Computed values

Task: estimate the r²SCAN+rVV10 result for the reaction O-Al(iBu)2* + H2O → O-Al(iBu)(OH)* + isobutane (co-reactant's ligand exchange; following O-H* + Al(iBu)3 → O-Al(iBu)2* + isobutane; the grafted Al is bonded to one O and one OH of the surface) on hydroxylated α-Al2O3(0001) surface with 15.3 nm⁻² of bridging OH (1.37 nm² cell) (remark: charges from the smooth valence density).
Answer: net Bader charge of the reacting Al at the TS 2.43 e, net Bader charge of the reacting C at the TS -0.54 e, net Bader charge of the reacting O at the TS -1.35 e and net Bader charge of the reacting H at the TS 0.55 e

Q: What does r²SCAN+rVV10 give for the reaction O-AlMe(OiPr)* + N2O → O-Al(OMe)(OiPr)* + N2 (oxidant's insertion; following O-H* + AlMe2(OiPr) → O-AlMe(OiPr)* + CH4; the grafted Al is bonded to one O and one OH of the surface) on SiO2(101) (α-cristobalite, 4.9 single silanols/nm²) (1.63 nm² cell) (remark: charges from the smooth valence density)?
A: The net Bader charge of the reacting Al at the TS is 2.46 e, the net Bader charge of the reacting C at the TS is -0.46 e, the net Bader charge of the reacting N at the TS is 0.01 e and the net Bader charge of the reacting O at the TS is -0.62 e.